{"compound": "alpha-hafnium nitride bromide", "system": "sheet, 2L", "method": "CHGNet 0.3.0+D3(BJ) (machine-learned potential)", "cleavage energy Ecl [J m⁻²]": 0.19}
{"compound": "WMoS3Te", "space_group": "Pm", "system": "sheet, 2 layers", "method": "r²SCAN+D3(BJ)", "cleavage energy Ecl [J m⁻²]": 0.50}
{"compound": "TiZrPTe₂", "space_group": "No. 160", "system": "sheet, 2L", "method": "PBE+D3(BJ)", "cleavage energy Ecl [J m⁻²]": 0.64}
{"compound": "In5GaSe6", "space_group": "Cm", "system": "sheet, 2 layers", "method": "SevenNet-l3i5+D3(BJ) (machine-learned potential)", "cleavage energy Ecl [J m⁻²]": 0.28}
{"compound": "ordered In₀.₅Ga₀.₅Se", "space_group": "No. 160", "system": "sheet, 1-layer", "method": "PBE+D3(BJ)", "cleavage energy Ecl [J m⁻²]": 0.30}
{"compound": "HfZrSe6", "space_group": "Pm", "system": "sheet, 1 layer", "method": "PBE+D3(BJ)", "cleavage energy Ecl [J m⁻²]": 0.44}
{"compound": "1T-hafnium disulfide", "space_group": "No. 164", "system": "sheet, 2L", "method": "MACE-MPA-0+D3(BJ) (machine-learned potential)", "cleavage energy Ecl [J m⁻²]": 0.36}
{"compound": "ScGe₂SbS₅", "space_group": "No. 156", "system": "sheet, 1-layer", "method": "rev-vdW-DF2", "cleavage energy Ecl [J m⁻²]": 0.37}
{"compound": "ScSbSeTe2", "space_group": "R3m", "system": "sheet, 2 layers", "method": "PBE+D3(BJ)", "cleavage energy Ecl [J m⁻²]": 0.75}
{"compound": "Ge2Sb2S5", "space_group": "P-3m1", "system": "sheet, 2 layers", "method": "r²SCAN+rVV10", "cleavage energy Ecl [J m⁻²]": 0.30}
{"compound": "BiSbTe₃", "space_group": "No. 10", "system": "sheet, 3L", "method": "DFT-LDA", "remark": "doubtful: it includes the strain energy of another functional's geometry", "cleavage energy Ecl [J m⁻²]": 0.38}
{"compound": "ordered Al₀.₂₅In₀.₇₅Se", "space_group": "No. 1", "system": "sheet, 4L", "method": "r²SCAN+D4", "cleavage energy Ecl [J m⁻²]": 0.31}
{"compound": "NbSn₂S₄Se₂", "space_group": "No. 8", "system": "sheet, 2L", "method": "PBE+D3(BJ)", "cleavage energy Ecl [J m⁻²]": 0.38}
{"compound": "Sb6SSe4Te4", "space_group": "Cm", "system": "sheet, 1 layer", "method": "r²SCAN+D3(BJ)", "cleavage energy Ecl [J m⁻²]": 0.33}
{"compound": "HfSn₄S₁₀ (hafnium tin sulfide)", "space_group": "No. 12", "system": "sheet, 2L", "method": "r²SCAN+rVV10", "remark": "doubtful: it includes the strain energy of another functional's geometry", "cleavage energy Ecl [J m⁻²]": 0.50}
{"compound": "BiInSb₂Te₆", "space_group": "No. 8", "system": "sheet, 1-layer", "method": "PBE+D3(BJ)", "cleavage energy Ecl [J m⁻²]": 0.46}